r2SCAN predicts that Sc<sub>5</sub>Au<sub>3</sub> in #193 has a worst-axis ρ<sub>0λ</sub> of 25.1 ×10⁻¹⁶ Ω m².
r2SCAN gives YNi2Sn2 in P4/nmm a worst-axis ρ<sub>0λ</sub> of 16.5 ×10⁻¹⁶ Ω m².
r2SCAN predicts that Ni<sub>6</sub>Cu<sub>5</sub>Sn in #65 has a worst-axis ρ<sub>0λ</sub> of 9.75 ×10⁻¹⁶ Ω m² and a degree of transport spin polarisation of 6 %.
r2SCAN gives Zr3FeN in Cmcm a worst-axis ρ<sub>0λ</sub> of 47.5 ×10⁻¹⁶ Ω m².
r2SCAN predicts that Sr<sub>3</sub>Au<sub>2</sub>Al<sub>3</sub> in #63 has a worst-axis ρ<sub>0λ</sub> of 39.2 ×10⁻¹⁶ Ω m².
r2SCAN+rVV10 predicts that HfVTe<sub>4</sub> in #10 has a worst-axis ρ<sub>0λ</sub> of 53.7 ×10⁻¹⁶ Ω m² and a degree of transport spin polarisation of -26 %.
r2SCAN gives Sr<sub>3</sub>Mg<sub>6</sub>In<sub>5</sub> in #71 a worst-axis ρ<sub>0λ</sub> of 43.6 ×10⁻¹⁶ Ω m².
r2SCAN+rVV10 predicts that Na<sub>2</sub>LiFeN<sub>2</sub> in #72 has a worst-axis ρ<sub>0λ</sub> of 108 ×10⁻¹⁶ Ω m².
r2SCAN gives Cu<sub>2</sub>Au<sub>4</sub>Ga in #139 a worst-axis ρ<sub>0λ</sub> of 12.0 ×10⁻¹⁶ Ω m².
r2SCAN+rVV10 predicts that La2AuTe in Cmcm has a worst-axis ρ<sub>0λ</sub> of 39.0 ×10⁻¹⁶ Ω m².
r2SCAN gives Cu<sub>2</sub>SeF in #12 a worst-axis ρ<sub>0λ</sub> of 76.5 ×10⁻¹⁶ Ω m².
r2SCAN gives MgMn<sub>2</sub>Pd<sub>5</sub> in #139 a worst-axis ρ<sub>0λ</sub> of 24.5 ×10⁻¹⁶ Ω m².